Computed values

hexagonal La2O3, N–Hf defect pair (NO–HfLa), charge +1, spin 1/2, on the O site with 6 La at a mean 2.73 Å, about C1 symmetry, nucleus: La with 6 O at 2.36 to 2.77 Å and 1 N at 2.65 Å, 2.65 Å from the atom with the most spin; DD-PBE0 on HSE06 geometries (remark: this charge is never the stable one; the isotropic part lacks core polarization); ¹³⁹La isotropic hyperfine coupling constant: 140 MHz; anisotropic HF constant b of ¹³⁹La (defined by A∥ = a + 2b): 40.4 MHz